Formula	Space group	System	Theory	Remark	Result
bixbyite scandium oxide	-	v_O-v_O pair, q = 0	r²SCAN	leaves out electrons in basins with no nucleus	Bader charge of one Sc atom 1.5 Å from the defect center 1.56 e; q_Bader(Sc) at 2.8 Å from the defect centre (mean of 2 atoms, lower-valued of 2 distinct sets there) 1.81 e; mean net Bader charge of 2 scandium atoms located 2.8 Å from the center of the defect (algebraically higher of 2 site types there) 1.89 e; Bader charge of one O atom 3.0 Å from the defect center -1.39 e; mean QTAIM charge q(O) of 2 atoms 3.2 Å from the centre of the defect -1.40 e; mean QTAIM charge q(O) of 2 atoms 3.3 Å from the centre of the defect -1.40 e
silicon carbide	P63mc	substitutional Sc on the Si site at the (4,2) single Shockley stacking fault on the (0001) plane, 6H polytype, Zhdanov stacking sequence running towards the silicon face, in the -1 charge state	r²SCAN	-	net atomic charge of Sc from Bader analysis, site nearest the fault plane 1.73 e; dNN(Sc), site closest to fault plane 2.101 angstrom; scandium Bader net charge away from the fault (bulk-like site) 1.75 e; Sc nearest-neighbour distance far from the fault plane 2.106 angstrom